Calculated properties

Q: What does r2SCAN give for VCo (Pm-3m)?
A: The total magnetic moment per atom is 0.98 Bohr magnetons per atom.

Q: What does r2SCAN give for Cs2InAlH6 (Fm-3m, no. 225)?
A: The theoretical density is 4.05 g/cm^3, the decomposition energy ΔEd (compound minus competing phases) is 128 meV atom⁻¹ and the E_coh is 2.30 eV atom⁻¹.

Task: estimate the PBE result for PN2H (P212121).
Answer: computed E_gap 4.88 eV

Q: What does r2SCAN give for Ni2PdF6 (P4_2/mnm, no. 136)?
A: The K0 is 117 GPa.

Q: What does r²SCAN+D4 give for NO3Cl (P2_12_12_1, no. 19)?
A: The E_form is -0.12 eV atom⁻¹.

Task: estimate the r²SCANh result for Tl2HfTeO6 (Fm-3m, no. 225).
Answer: computed minimum direct band gap 2.02 eV, theoretical density 10.10 g/cm^3 and decomposition energy ΔEd (compound minus competing phases) 101 meV atom⁻¹

Task: estimate the r2SCAN result for TaCrReB6 (P3m1) (no spin).
Answer: theoretical density 10.08 g/cm^3, E_coh 6.70 eV atom⁻¹ and D(EF) 0.29 per eV per atom

Q: What does TASK give for MgZrN2 (R-3m, no. 166)?
A: The TASK-calculated energy separation between the lowest direct gap and the fundamental gap is 1.06 eV.

Task: estimate the HSE06 result for NaCuHf2Se5 (Cmcm, no. 63).
Answer: E_form -1.33 eV atom⁻¹

Q: What does PBE give for Na3TaO4 (P2/c, no. 13)?
A: The E_form is -2.28 eV atom⁻¹.

Task: estimate the the learned potential PET-MAD, at its own relaxed structure and not DFT's result for BaSrPtAs (P4/nmm, no. 129).
Answer: volume after relaxation with a machine learning potential 28.02 Å³ per atom, MLIP formation energy (MLIP-relaxed structures) -0.958 eV atom⁻¹ and MLIP energy above competing phases (MLIP-relaxed structures) 266 meV atom⁻¹

Task: estimate the r²SCAN+rVV10 result for KNbOI4 (C2, no. 5).
Answer: computed minimum direct band gap 0.94 eV

Task: estimate the r²SCAN+rVV10 result for AgRe3Se5 (P-1, no. 2).
Answer: mean atomic volume 21.4 Å³ per atom

Q: What does r2SCAN give for Ti5Al11 (P4mm, no. 99)?
A: The mean atomic volume is 15.7 Å³ per atom.

Q: What does PBEsol give for UO2Cl (Cmcm, no. 63) (remark: the magnetic order is undecided)?
A: The total magnetic moment per atom is 0.00 Bohr magnetons per atom.

Q: What does r²SCAN+U give for NaFe2F6 (P1, no. 1)?
A: The total magnetic moment per atom is 0.56 Bohr magnetons per atom.